DFT results

Within LAK on r²SCAN geometries, an O atom (bonded to 2 In and 1 Ga; 3.18 Å from the defect) at interstitial H (charge -1; as H on metal; nearest metals In at 1.7 Å, Ga at 2.7 Å, In at 2.8 Å, Ga at 2.8 Å and Ga at 3.4 Å) in non-crystalline In-Ga oxide of metal composition In:Ga = 1:1 (remark: such values missed their lab check; a learned potential made the glass; usually not the lowest form at this charge) is found to have a quadrupole coupling C_Q of ¹⁷O of 5.39 MHz.

Within r²SCAN with semicore states, an O atom (bonded to 3 Ga at 1.86 to 1.96 Å) in glassy Ga2O3 (quenched, defect-free, sample ID 7) (remark: such values missed their lab check; a learned potential made the glass) is found to have a quadrupole coupling C_Q of ¹⁷O of 5.08 MHz.

An O atom (bonded to 2 In and 2 Zn; 3.82 Å from the defect) at interstitial H (charge -1; as a hydroxyl; nearest metals Zn at 2.3 Å, In at 2.5 Å, In at 2.7 Å, In at 2.8 Å and In at 2.9 Å) in amorphous In-Zn oxide (In:Zn = 2:1) was studied in LAK on r²SCAN geometries (remark: such values missed their lab check; a learned potential made the glass; it may ionize in a larger cell; metals trap two of the electrons, and in HSE06 such forms are almost never as stable as charge +1), where its quadrupole coupling C_Q of ¹⁷O equals -2.33 MHz.

An O atom (bonded to 3 Zn at 1.90 to 1.92 Å) in non-crystalline Ga-Zn oxide of metal composition Ga:Zn = 1:1 (quenched, defect-free, sample ID 3) was studied in LAK on r²SCAN geometries (remark: such values missed their lab check; a learned potential made the glass), where its quadrupole coupling C_Q of ¹⁷O equals 4.85 MHz.

Within LAK on r²SCAN geometries, an O atom (neighbours Ga at 1.86 Å (which has 4 O), In at 2.03 Å (4 O), Zn at 2.07 Å (4 O); 2.88 Å from the defect) at an O vacancy (charge +2; the missing O was bonded to 4 In; nearest metals In at 2.2 Å, In at 2.5 Å, In at 2.6 Å, In at 2.7 Å and In at 3.1 Å) in amorphous InGaZnO_x (In/Ga/Zn molar ratio 3/1/1) (remark: such values missed their lab check; a learned potential made the glass) is found to have a quadrupole coupling C_Q of ¹⁷O of 4.11 MHz and a field-gradient asymmetry η of 0.76.

An O atom (bonded to 4 In; to 3 In without the defect; 3.00 Å from the defect) at an O vacancy holding one H (charge +1; as H on metal; the missing O was bonded to 3 In; nearest metals In at 1.9 Å, In at 2.1 Å, In at 2.3 Å, In at 3.1 Å and Ga at 3.3 Å) in amorphous In-Ga-Zn oxide (In:Ga:Zn = 2:1:1) was studied in r2SCAN meta-GGA (remark: such values missed their lab check; a learned potential made the glass), where its quadrupole coupling C_Q of ¹⁷O equals 3.77 MHz and its field-gradient asymmetry η equals 0.51.

Within r2SCAN meta-GGA, an O atom (bonded to 3 In; to 3 In and 1 Ga without the defect; 2.87 Å from the defect) at an O vacancy with one H 4.2 Å away (charge -1; as H on metal; the missing O was bonded to 1 In and 2 Ga; the metals nearest to the vacant site are Zn at 1.7 Å, In at 1.8 Å, In at 2.3 Å, In at 2.4 Å and Ga at 3.5 Å) in amorphous In-Ga-Zn oxide (In:Ga:Zn = 4:1:1) (remark: such values missed their lab check; a learned potential made the glass; metals trap two of the electrons, and in HSE06 such forms are almost never as stable as charge +1; the sign means little, as η is near 1) is found to have a quadrupole coupling C_Q of ¹⁷O of 3.12 MHz and a field-gradient asymmetry η of 0.91.

An O atom (bonded to 1 In, 1 Ga and 1 Zn; to 1 In, 2 Ga and 1 Zn without the defect; 3.93 Å from the defect) at interstitial H (charge +1; as a hydroxyl; nearest metals Ga at 2.4 Å, Zn at 2.6 Å, Ga at 2.7 Å, Ga at 2.9 Å and Zn at 3.0 Å) in amorphous InGaZnO_x (In/Ga/Zn molar ratio 1/3/2) was studied in LAK on r²SCAN geometries (remark: such values missed their lab check; a learned potential made the glass), where its quadrupole coupling C_Q of ¹⁷O equals 2.69 MHz.

Within r2SCAN meta-GGA, an O atom (bonded to 1 In and 2 Zn; to 2 In and 2 Zn without the defect; 2.46 Å from the defect) at an O vacancy with one H 2.4 Å away (charge -1; as H on metal; the missing O was bonded to 2 In, 1 Ga and 1 Zn; the metals nearest to the vacant site are In at 1.5 Å, In at 1.8 Å, Zn at 2.6 Å, Ga at 2.9 Å and Zn at 3.7 Å) in amorphous InGaZnO_x (In/Ga/Zn molar ratio 5/1/3) (remark: such values missed their lab check; a learned potential made the glass; it may ionize in a larger cell; metals trap two of the electrons, and in HSE06 such forms are almost never as stable as charge +1) is found to have a quadrupole coupling C_Q of ¹⁷O of 3.36 MHz and a field-gradient asymmetry η of 0.42.

An O atom (bonded to 3 Zn; 3.62 Å from the defect) at an O vacancy (charge 0; the missing O was bonded to 4 Zn; nearest metals Zn at 1.5 Å, Zn at 1.7 Å, Zn at 2.4 Å, Zn at 2.9 Å and Zn at 3.0 Å) in non-crystalline Ga-Zn oxide of metal composition Ga:Zn = 1:5 was studied in LAK on r²SCAN geometries (remark: such values missed their lab check; a learned potential made the glass; includes a lasting rearrangement of the glass), where its quadrupole coupling C_Q of ¹⁷O equals 3.69 MHz.

Within r2SCAN meta-GGA, an O atom (bonded to 1 Ga and 2 Zn; 2.90 Å from the defect) at interstitial H (charge -1; as H on metal; nearest metals Ga at 1.6 Å, Zn at 2.9 Å, Zn at 3.1 Å, Ga at 3.2 Å and Zn at 3.4 Å) in non-crystalline Ga-Zn oxide of metal composition Ga:Zn = 1:2 (remark: such values missed their lab check; a learned potential made the glass; usually not the lowest form at this charge) is found to have a quadrupole coupling C_Q of ¹⁷O of 5.41 MHz and a field-gradient asymmetry η of 0.31.

Within r2SCAN meta-GGA, an O atom (bonded to 2 In and 2 Zn; 3.18 Å from the defect) at an O vacancy holding one H (charge -1; as H on metal; the missing O was bonded to 1 Ga and 3 Zn; nearest metals Ga at 1.8 Å, Zn at 1.9 Å, Zn at 2.5 Å, Zn at 2.9 Å and Zn at 3.3 Å) in amorphous In-Ga-Zn oxide (In:Ga:Zn = 2:1:3) (remark: such values missed their lab check; a learned potential made the glass; it may ionize in a larger cell; metals trap two of the electrons, and in HSE06 such forms are almost never as stable as charge +1) is found to have a quadrupole coupling C_Q of ¹⁷O of 1.52 MHz and a field-gradient asymmetry η of 0.55.

Within HSE06 on r²SCAN geometries, an O atom (bonded to 1 In and 3 Zn; 3.13 Å from the defect) at an O vacancy with one H 4.2 Å away (charge -1; as H on metal; the missing O was bonded to 2 In and 2 Zn; the metals nearest to the vacant site are In at 1.6 Å, Zn at 2.0 Å, Zn at 2.5 Å, In at 3.1 Å and Zn at 3.3 Å) in non-crystalline In-Zn oxide of metal composition In:Zn = 1:2 (remark: such values missed their lab check; a learned potential made the glass; it may ionize in a larger cell; metals trap two of the electrons, and in HSE06 such forms are almost never as stable as charge +1) is found to have a quadrupole coupling C_Q of ¹⁷O of -2.51 MHz.

An O atom (bonded to 3 Ga at 1.80 to 1.93 Å) in amorphous InGaZnO_x (In/Ga/Zn molar ratio 1/4/1) (quenched, defect-free, sample ID 7) was studied in LAK on r²SCAN geometries (remark: such values missed their lab check; a learned potential made the glass), where its quadrupole coupling C_Q of ¹⁷O equals 5.00 MHz.

An O atom (bonded to 3 In and 1 Zn; 3.68 Å from the defect) at interstitial H (charge -1; as a hydroxyl; nearest metals Zn at 2.4 Å, Zn at 2.4 Å, Zn at 2.5 Å, In at 2.5 Å and In at 3.1 Å) in non-crystalline In-Zn oxide of metal composition In:Zn = 5:1 was studied in HSE06 on r²SCAN geometries (remark: such values missed their lab check; a learned potential made the glass; metals trap two of the electrons, and in HSE06 such forms are almost never as stable as charge +1; includes a lasting rearrangement of the glass), where its quadrupole coupling C_Q of ¹⁷O equals -2.04 MHz.

An O atom (bonded to 3 In and 1 Ga at 1.84 to 2.51 Å) in non-crystalline In-Ga oxide of metal composition In:Ga = 2:1 (quenched, defect-free, sample ID 8) was studied in LAK on r²SCAN geometries (remark: such values missed their lab check; a learned potential made the glass), where its quadrupole coupling C_Q of ¹⁷O equals -3.01 MHz.